- CaMoSiO$_5$ in No. 15: r²SCAN+U second-order elastic constant C$_{46}$ 14.3 GPa
- TlSe-type InTe: r²SCAN+rVV10 second-order elastic constant C$_{11}$ 38.1 GPa, second-order elastic constant C$_{12}$ 14.4 GPa, second-order elastic constant C$_{13}$ 16.7 GPa, second-order elastic constant C$_{33}$ 64.0 GPa, second-order elastic constant C$_{44}$ 15.8 GPa, second-order elastic constant C$_{66}$ 16.5 GPa
- MgCo$_2$Ge$_2$ in No. 139: DFT-r2SCAN second-order elastic constant C$_{11}$ 192 GPa, second-order elastic constant C$_{12}$ 95.2 GPa, second-order elastic constant C$_{13}$ 87.3 GPa, second-order elastic constant C$_{33}$ 224 GPa, second-order elastic constant C$_{44}$ 24.1 GPa, second-order elastic constant C$_{66}$ 67.9 GPa
- Ba2Sn8Bi in P-1: DFT-r2SCAN second-order elastic constant C$_{24}$ 4.5 GPa, second-order elastic constant C$_{25}$ 0.8 GPa, second-order elastic constant C$_{26}$ 1.8 GPa, second-order elastic constant C$_{34}$ 2.4 GPa, second-order elastic constant C$_{35}$ -2.7 GPa, second-order elastic constant C$_{36}$ -1.6 GPa
- BaSr$_3$Cu$_2$ in No. 12: r²SCAN+rVV10 second-order elastic constant C$_{11}$ 24.5 GPa, second-order elastic constant C$_{12}$ 9.6 GPa, second-order elastic constant C$_{13}$ 7.8 GPa, second-order elastic constant C$_{22}$ 39.9 GPa, second-order elastic constant C$_{23}$ 9.4 GPa, second-order elastic constant C$_{33}$ 26.1 GPa
- K$_3$Mo$_2$O$_7$Br in No. 194: DFT-r2SCAN second-order elastic constant C$_{11}$ 40.5 GPa, second-order elastic constant C$_{12}$ 17.5 GPa, second-order elastic constant C$_{13}$ 18.4 GPa, second-order elastic constant C$_{33}$ 91.0 GPa, second-order elastic constant C$_{44}$ 10.2 GPa
- MoGeAs in C2/m: DFT-r2SCAN second-order elastic constant C$_{44}$ 129 GPa, second-order elastic constant C$_{55}$ 105 GPa, second-order elastic constant C$_{66}$ 92.3 GPa, second-order elastic constant C$_{15}$ 9.2 GPa, second-order elastic constant C$_{25}$ 19.6 GPa, second-order elastic constant C$_{35}$ -14.1 GPa
- MoRh$_2$Al$_8$ in No. 71: DFT-r2SCAN second-order elastic constant C$_{44}$ 118 GPa, second-order elastic constant C$_{55}$ 119 GPa, second-order elastic constant C$_{66}$ 87.6 GPa